Task: estimate the HSE06 result for a sheet of WS2 (tungsten(IV) sulfide).
Answer: calculated band gap 2.54 eV

Task: estimate the r2SCAN result for MoSn2 [P6422].
Answer: calculated band gap 0.35 eV

Q: What does PBE give for CdSnO2 [P4mm]?
A: The calculated band gap is 0.64 eV.

Task: estimate the PBEsol result for GeSi2O6 [C222].
Answer: calculated band gap 4.58 eV

Q: What does PBE+D3(BJ) give for TaWS3Se [P3m1]?
A: The calculated band gap is 0.00 eV.

Q: What does r2SCAN+SOC give for Ca6BiSiN2 [Fm-3m]?
A: The calculated band gap is 0.00 eV.

Task: estimate the revPBE result for Mo2Ir [Fm-3m] (at 3 GPa).
Answer: calculated band gap 0.00 eV

Task: estimate the PBEsol result for NiCu7 [Fm-3m] (+2% biaxial strain in the (001) plane).
Answer: calculated band gap 0.00 eV